Al₂Pd₄Y₃ in C2/m, no. 12 was studied in DFT (r2SCAN), where its 4d-projected local density of states at the Fermi level per eV per yttrium atom equals 0.73, its 4d-projected local density of states at the Fermi level per eV per palladium atom equals 0.17 and its 3p-projected local density of states at the Fermi level per eV per aluminum atom equals 0.56.
HfNiRhZr in F4̄3m, no. 216 was studied in DFT (r2SCAN), where its 5d-projected local density of states at the Fermi level per eV per hafnium atom equals 0.85, its 4d-projected local density of states at the Fermi level per eV per zirconium atom equals 0.98, its 3d-projected local density of states at the Fermi level per eV per nickel atom equals 0.67 and its 4d-projected local density of states at the Fermi level per eV per rhodium atom equals 0.47.
Within DFT (r2SCAN), AsAu₇ in Fm3̄m, no. 225 is found to have a 5d-projected local density of states at the Fermi level per eV per gold atom of 0.089, a 4s-projected local density of states at the Fermi level per eV per arsenic atom of 0.039 and a 4p-projected local density of states at the Fermi level per eV per arsenic atom of 0.61.
Within DFT (r2SCAN), Sr2Cu3AgGe4 in P-4m2 is found to have a 4d-projected local density of states at the Fermi level per eV per strontium atom of 0.34, a 3d-projected local density of states at the Fermi level per eV per copper atom of 0.14, a 4d-projected local density of states at the Fermi level per eV per silver atom of 0.11, a 4s-projected local density of states at the Fermi level per eV per germanium atom of 0.056 and a 4p-projected local density of states at the Fermi level per eV per germanium atom of 0.53.